(10-10)-oriented Ca<sub>3</sub>N<sub>2</sub> surface [R-3c, no. 167], film 3.5 angstroms in thickness
functional: r2SCAN
electron affinity: 1.7 eV